DFT results

r2SCAN meta-GGA predicts that the point defect Sn_{Si} in α-quartz SiO2 (space group P3_221) (on 1 of 9 sublattice sites) has an energy of substitution of 5.00 eV.
HSE06 hybrid DFT predicts that the point defect Cu_{Ir} in Mo3Ir (space group Pm-3n) (on 1 of 8 sublattice sites) has an energy of substitution of 0.95 eV.
DFT-LDA predicts that the point defect V_{Al}^0 (site 1 of 2) in InGa3Al2As6 (space group Pm) (calculated in a cell of 48 atoms) has a calculated widest band gap in the vicinity of the Fermi level of 0.228 eV and a calculated energy gap between occupied and unoccupied states of 0.000 eV.
DFT-LDA predicts that the (100) surface of LaRh2SbAs (space group P4/nmm) (4.4 Å film) (remark: doubtful: it includes the strain energy of another functional's geometry) has a surface energy per unit area of 1.15 J m⁻².